DFT results

Crystal; Space group; Functional; Computed bandgap energy [eV]
palladium platinum germanide PdPtGe; No. 129; r²SCAN; 0.00